Calculated properties

## CdAlInSeTe3 (space group P1)
MS0 results
mean electron effective mass: 0.18 electron masses

## TiTa2Ge2Si4 (space group C222)
PBEsol+DMFT results
calculated band gap: 0.00 eV

## NbPt (space group Pmma), +5.4% shear strain between [010] and [001]
PBEsol+SOC results
calculated band gap: 0.00 eV
experiment: unstrained NbPt (phase not stated): band gap 0 eV (a metal, no gap)

## W3MoC4 (space group Cmm2)
r2SCAN meta-GGA results
resistivity at 300 K: 12.2 μΩ cm